PET-OMat-S (machine-learned potential) run on orthorhombic Pd2B (Pnnm), uniaxial [001] strain of -1% finished: energy relative to the unstrained cell = 0.629 meV/atom, uniaxial stress, positive in tension = -1.561 GPa
PBEsol run on rhombohedral PdV3Ti2 (R-3m) finished: bulk modulus = 177 GPa
HSE06 run on orthorhombic VK2Br3F (Immm) (remark: not the ground state) finished: calculated band gap = 2.99 eV
PBEsol run on rhombohedral ScN (R3m) finished: calculated band gap = 2.59 eV [experiment: ScN (Fm-3m): band gap 0.9 eV]
PBEsol run on cubic TaCu3Se4 (P-43m) finished: Poisson's ratio (Hill average) = 0.409, longitudinal speed of sound in a polycrystal = 3.785 km/s, transverse speed of sound in a polycrystal = 1.483 km/s, elastic Debye temperature = 180.7 K
CAM-B3LYP run on trigonal PbTi2Sr3O9 (P-3m1) finished: lowest optical phonon at the zone centre (negative if imaginary) = -78.42 cm⁻¹
r2SCAN run on rhombohedral InCdYO4 (R3m) finished: volume = 15.2 Å³ per atom
SevenNet-l3i5 (machine-learned potential) run on trigonal Al2InScO6 (P-3m1) finished: volume = 10.9 Å³ per atom
HSE06 run on tetragonal Ga5PAs4 (I-4m2), (001) plane strained biaxially by -1.6% finished: volume = 22.0 Å³ per atom
AM05 run on rhombohedral Hg2Cd3S4Te (R3m) finished: shear modulus (Hill average) = 12.58 GPa, Young's modulus (Hill average) = 34.98 GPa, elastic constant C11 = 78.15 GPa, elastic constant C12 = 42.55 GPa, elastic constant C13 = 38.15 GPa, elastic constant C33 = 85.68 GPa
PBEsol run on HfRuPdGa (I-4m2) finished: elastic constant C13 = 164.4 GPa, elastic constant C33 = 269.7 GPa, elastic constant C44 = 88.60 GPa, Drude plasma energy (mean over directions) = 4.754 eV, Drude plasma energy (in the basal plane) = 1.794 eV, Drude plasma energy (along c) = 7.833 eV
MN15-L run on trigonal Ba2SH2 (P-3m1) finished: hole mass (harmonic mean over directions) = 0.806 m_e
r2SCAN run on orthorhombic RhMoW6 (Cmmm) finished: density of states within about 0.2 eV of the Fermi level = 0.871 states/eV per atom
HISS+SOC run on tetragonal PtTi2 (I4/mmm) finished: volume = 15.6 Å³ per atom
LAK run on cubic TlRhTiMg (F-43m) (remark: doubtful) finished: hole mass (harmonic mean over directions) = 0.785 m_e
HSE06 run on hexagonal Na2K4PAs (P-6m2), keeping the K4Na2PSb lattice finished: lowest optical phonon at the zone centre (negative if imaginary) = 59.62 cm⁻¹